Ta2NbN3 (P-62m) | GGA-PBEsol | DOS within ~0.2 eV of E_F: 0.125 states/eV per atom
NiVAs2 (nickel vanadium arsenide) (Pmn2_1) | GGA-PBE | DOS within ~0.2 eV of E_F: 0.612 states/eV per atom | spin polarisation near the Fermi level: -35.70 % | highest spin magnetic moment among all atomic sites: 0.710 μB